Within r²SCAN, tetragonal magnesium rhodium hydride Mg$_{2}$Rh$_{4}$H$_{11}$ in I4/mmm, tetragonal is found to have a net magnetic moment μ of 0.0 Bohr magnetons per atom.
Within r²SCAN, orthorhombic rhodium lead arsenide Rh$_{4}$PbAs$_{3}$ in Imm2, orthorhombic is found to have a net magnetic moment μ of 0.0 Bohr magnetons per atom.